Calculated properties

We ran r2SCAN+rVV10 on the band of the Si-C stretch of CH3 bonded to Si (one mode per cell) at the reacting site after the step O-H* + HfCl4 → O-HfCl3* + HCl on α-cristobalite SiO2(101) with 2.4 OSiMe3 and 2.4 OH per nm² (1.6 nm² cell) (remark: one of several forms of this termination; the product may have lower forms) and found that its avg. bond length (stretching bonds) is 1.866 Å and its longitudinal Cartesian force constant between the bonded atoms is 14.5 eV/Å². When the band of the Si-N stretch of NH2 bonded to Hf and Si (the higher in wavenumber of 2 such; one mode per cell) at the reacting site after the step N-H* + N-Hf(NH2)3* → (N)2Hf(NH2)2* + NH3 (earlier: HfCl4 binds at N-H and loses Cl as HCl, then NH3 replaces the grafted group's Cl with NH2, releasing HCl (three times)) on β-Si3N4(0001) with 6.0 NH2 and 6.0 NH per nm² (1.5 nm² cell) is calculated with rev-vdW-DF2 (remark: the product may have lower forms), the avg. bond length (stretching bonds) is 1.764 Å. When the band of the antisymmetric C-H stretch of CH3 bonded to N (the 2nd highest in wavenumber of 3 such; 8 modes per cell) at the reacting site after the step Hf(NMe2)4 → Hf(NMe2)3* + NMe2* on bare Ir(111) (1.0 nm² cell) is calculated with rev-vdW-DF2 (remark: the product may have lower forms), the avg. bond length (stretching bonds) is 1.106 Å. We ran rev-vdW-DF2 on the band of the symmetric Si-Cl stretch of Cl bonded to Si (one mode per cell) at the reacting site after the step SiH2Cl2(g) → SiHCl2* + H* (at the two atoms of one dimer (bare Si and bare C)) on clean Si(001)-2×1 (2.4 nm² cell) (remark: the product may have lower forms) and found that its avg. bond length (stretching bonds) is 2.071 Å. When the band of the O-H stretch of OH bonded to Ga and In (one mode per cell) at the reacting site after the step O-H* + O-SiH2(NEt2)* → (O)2SiH2* + HNEt2 (earlier: SiH2(NEt2)2 binds at O-H and loses NEt2 as HNEt2) on a-InGaZnO4 (6.9 OH/nm²) (1.2 nm² cell) is calculated with rev-vdW-DF2 (remark: one small patch, and a learned potential made the glass; the product may have lower forms), the avg. bond length (stretching bonds) is 0.976 Å. We ran r2SCAN+rVV10 on the band of the Mo-O stretch of OH bonded to three Mo (one mode per cell) at the reacting site after the step H2O → OH* + H* (H2O dissociates at a bond to H) on Mo(110)-(2×1)-O with O in threefold hollows at half-monolayer coverage (1.1 nm² cell) (remark: the product may have lower forms) and found that its avg. bond length (stretching bonds) is 2.199 Å and its longitudinal Cartesian force constant between the bonded atoms is 5.7 eV/Å². When the band of the Hf-Cl stretch of Cl bonded to Hf (mixed with the antisymmetric Hf-O stretch of OH bonded to two Hf; the higher in wavenumber of 2 such; one mode per cell) at the reacting site after the step O-HfCl3* + H2O → O-HfCl2(OH)* + HCl (earlier: HfCl4 binds at O-H and loses Cl as HCl) on a-HfO2 (6.7 OH/nm²) (1.2 nm² cell) is calculated with r2SCAN+rVV10 (remark: one small patch, and a learned potential made the glass; the product may have lower forms), the avg. bond length (stretching bonds) is 2.369 Å and the longitudinal Cartesian force constant between the bonded atoms is 12.3 eV/Å². We ran r2SCAN+rVV10 on the band of the symmetric N-C stretch of CH3 bonded to N (one mode per cell) at the reacting site before the step NMe2* → MeN=CH2* + H* (earlier: NMe2 is adsorbed alone) on bare ruthenium (0001) substrate (1.0 nm² cell) and found that its avg. bond length (stretching bonds) is 1.464 Å and its longitudinal Cartesian force constant between the bonded atoms is 18.3 eV/Å².